Simulation summary

Formula & Symmetry & Case & Method & Remark & Computed band gap [eV] \\
\hline
CoPt2Cu & - & (110) film, about 8 Å thick, with Rh for the outermost Co & DFT-HSE06 & - & 0.00 \\
MoNiB$_2$ & - & (001)-oriented film, ca. 13 Å thick, in the ordered crystal's own setting & rev-vdW-DF2 & - & 0.00 \\
TiSiO$_4$ & P6$_3$mc, no. 186 & - & evGW0@r2SCAN & - & 7.48 \\
Sr$_5$CaO$_6$ & C2/m, no. 12 & - & DFT-HSE06 & - & 4.84 \\
Hf$_4$CoP & P4/mcc, no. 124 & (101)-oriented surface, slab thickness = 6.1 Å & DFT-PBEsol & doubtful: so small a gap may close between the k-points & 0.03 \\
HfPtGe & P-62m & (10-10) surface, 11.6 Å film & DFT-HSE06 & - & 0.00 \\
TaNbMo$_2$ & Cmm2, no. 35 & (100)-oriented surface, slab thickness = 9.5 Å & DFT-HSE06 & - & 0.00 \\
UIr2Ge2 & P4/nmm & (100) surface, 8.3 Å film & DFT-HSE06 & not the ground state & 0.00 \\